Nb<sub>2</sub>Si<sub>2</sub>Ti [P4/mbm], -1.5% isotropic strain within the (001) plane
functional: SCAN+rVV10
density of states within about 0.2 eV of the Fermi level: 0.259 states/eV per atom